[N12] CdAl2GeN4 [I-42m]: Debye temperature from elastic constants = 626.8 K
[DFT-PBEsol] LaInC [P4/nmm], on the lattice of LaInO (remark: doubtful): near-Fermi-level density of states (DOS, window half-width ≈ 0.2 eV) = 0.841 states/eV per atom
[DFT-PBEsol] Zr3TiNb2N6 [C2/m]: near-Fermi-level density of states (DOS, window half-width ≈ 0.4 eV) = 0.409 states/eV per atom, Hill-averaged shear modulus GH = 162.6 GPa, isotropic Young's modulus in the Voigt–Reuss–Hill (VRH) scheme = 411.1 GPa, maximum phonon frequency at Γ (simulation cell) = 591.7 cm^-1, ZrNbN2–ZrTiN2 mixing energy (P4/mmm endmembers as reference) = -7.987 meV atom⁻¹, isotropic Poisson ratio (VRH) = 0.264
[PET-MAD-S 1.6+D3(BJ) (machine-learned potential)] CsRbCd2P2 [P4mm], -1.6% biaxial strain in the (001) plane: lowest optical phonon frequency at Γ (imaginary shown as negative) = 66.80 cm^-1
[DFT-PBEsol] Cs3Rb3H3Br2Cl [Cm]: mean atomic volume = 35 Å³ per atom
[HISS+SOC] Cd2Y [Fd-3m], on the lattice of Mg2Y: near-Fermi-level density of states (DOS, window half-width ≈ 0.2 eV) = 0.587 states/eV per atom
[DFT-r2SCAN] Heusler NbRu2Al, +1.5% biaxial strain in the (001) plane, other dimensions held: near-Fermi-level density of states (DOS, window half-width ≈ 0.2 eV) = 0.039 states/eV per atom, strain energy = 11.63 meV atom⁻¹, mean in-plane normal stress in the tension-positive convention = 8.245 GPa
[DFT-r2SCAN] Ba3Mg2As4 [C2/m]: ΔEf = -1.2 eV atom⁻¹